First-principles data

| compound | space group | system | functional | result |
|---|---|---|---|---|
| Cu4TiS4 | I-42m | at 5 GPa | DFT (PBEsol) | dilatation ΔV/V -4.689 % |
| trigonal FePtNi | P3m1 | +1% biaxial strain in the (0001) plane | PET-OMat-S (machine-learned potential) | volume per atom 13 Å^3/atom |